Simulation summary

adsorbate-free Mo (110) facet, surface Mo atom (bonded to 10 Mo, and to O and 2 N of the adsorbate; level with the adsorbate-free surface's top heavy atom) beside intact adsorbed N2O, surface concentration Γ = 0.89 nm⁻²
functional: PBEsol ΔSCF on r2SCAN+rVV10 geometries
remark: at best metastable, as a reacted form is lower
Mo 3d5/2 core-electron binding energy (CEBE) from EF on a scale anchored to one measured line: 228.16 eV
Mo 3d5/2 chemical shift referenced to the substrate's own Mo 3d5/2 line: 0.27 eV